Simulation summary

Compound	Space group	Functional	Calculated direct QP gap minus fundamental QP gap (G_0W_0, SOC included) [eV]
LiInS2 (lithium thioindate)	Pna2_1	G0W0@r2SCAN (with r2SCAN's spin-orbit coupling added)	0.00
Cd2 Se1 Te1	P-4m2	G0W0@r2SCAN (with r2SCAN's spin-orbit coupling added)	0.00